Computed values

Crystal & System & Method & Remark & Result \\
\hline
gas-phase reaction Se(NEt2)2 + H2O → Se(NEt2)(OH) + HNEt2 & - & r2SCAN-D4//PBE0-D3(BJ) & not checked against measurements & enthalpy change of the reaction at 298 K 14.8 kJ/mol \\
gas-phase reaction Zn(OiPr)2 + HF → ZnF(OiPr) + iPrOH & - & CCSD(T)//PBE0-D3(BJ) & not checked against measurements & enthalpy change of the reaction at 298 K -18.0 kJ/mol \\
gas-phase silylation Ni(acac)2 + SiH4 → Ni(SiH3)(acac) + Hacac & Hacac: acetylacetone (enol), acac: acetylacetonate & PW6B95-D3(BJ)//ωB97X-D3(BJ) & not checked against measurements; a ground state's spin is unsure & ΔH of reaction at 298 K 146.7 kJ/mol \\
gas-phase reaction Al(CH3CH(CH3)O)I2 → AlI2 + CH3CH(CH3)O & - & rev-vdW-DF2//PBE0-D3(BJ) & not checked against measurements & molar reaction enthalpy at 298 K 430.2 kJ/mol \\
gas-phase abstraction Ir(acac)(cod) + OH → Ir(CH3C(O)CHC(CH2)O)(cod) + H2O & acac: acetylacetonate, cod: 1,5-cyclooctadiene & ωB97M-V//ωB97X-D3(BJ) & this method missed its lab check on transition metals' reaction enthalpies & ΔH of reaction at 298 K -94.9 kJ/mol; Gibbs free energy of the products relative to the reactants at 100 °C and 1 bar -97.9 kJ/mol; Gibbs free energy of the products relative to the reactants at 200 °C and 1 bar -99.1 kJ/mol; Gibbs free energy of the products relative to the reactants at 300 °C and 1 bar -100.4 kJ/mol; Gibbs free energy of the products relative to the reactants at 400 °C and 1 bar -101.7 kJ/mol \\
the gas-phase oxidative addition RhCp(CO) + Si2H6 → Rh(SiH3)2Cp(CO) & - & PBE0-D3(BJ)//ωB97X-D3(BJ) & the same calculation in ωB97M-V missed its lab check on transition metals' reaction enthalpies & ΔH of reaction at 298 K -262.7 kJ/mol \\
gas-phase reaction HfCpCl3 + B(OH)(OSiH3)2 → Hf(OB(OSiH3)2)CpCl2 + HCl & second reactant: a molecular model of boron's hydroxyl; surface modeled: silica & r2SCAN-D4//ωB97X-D3(BJ) & not checked against measurements & ΔH of reaction at 298 K 12.6 kJ/mol \\
gas-phase reaction TaH(OEt)4 → Ta(OEt)3 + EtOH & - & CCSD(T)//PBE0-D3(BJ) & not checked against measurements & enthalpy change of the reaction at 298 K 245.3 kJ/mol \\
the gas-phase reaction Rh(EtCp)(chd) → Rh(cyclo[CH2CHCHCHCHCH])(EtCp) + H & chd: 1,3-cyclohexadiene & ωB97M(2)//PBE0-D3(BJ) & not checked against measurements & molar reaction enthalpy at 298 K 352.8 kJ/mol \\
the gas-phase ligand exchange AlH(CH3)2 + Al(C2H5)3 → AlH(C2H5)(CH3) + Al(C2H5)2(CH3) & - & r2SCAN-D4//ωB97X-D3(BJ) & not checked against measurements & ΔH of reaction at 298 K -0.2 kJ/mol \\
the gas-phase oxidative addition IrCp + SiH2Cl2 → IrH(SiHCl2)Cp & - & PBE0-D3(BJ)//ωB97X-D3(BJ) & the same calculation in ωB97M-V missed its lab check on transition metals' reaction enthalpies; strong spin-orbit coupling is left out & ΔH of reaction at 298 K -362.0 kJ/mol \\
the gas-phase reaction InH2(hmds) → InH + SiMe3(NHSiMe3) & hmds: bis(trimethylsilyl)amido & CCSD(T)//PBE0-D3(BJ) & not checked against measurements & enthalpy change of the reaction at 298 K 28.1 kJ/mol \\
gas-phase reaction Al(C2H5)2(MeCp) → Al(C2H5)2 + MeCp & - & rev-vdW-DF2//PBE0-D3(BJ) & not checked against measurements & molar reaction enthalpy at 298 K 303.6 kJ/mol \\
gas-phase reaction BiH2(OiPr) → BiH + iPrOH & - & ωB97M(2)//PBE0-D3(BJ) & not checked against measurements; spin-orbit coupling is treated only roughly & enthalpy change of the reaction at 298 K 4.4 kJ/mol \\
gas-phase reaction Al(CH3CH2CH2CH2)(CH3)2 → Al(CH3)2 + CH3CH2CH2CH2 & - & rev-vdW-DF2//PBE0-D3(BJ) & not checked against measurements & molar reaction enthalpy at 298 K 306.6 kJ/mol \\
gas-phase reaction Nb(CH3)3Cl2 → Nb(CH3)3Cl + Cl & - & r2SCAN+rVV10//PBE0-D3(BJ) & not checked against measurements & molar reaction enthalpy at 298 K 391.2 kJ/mol \\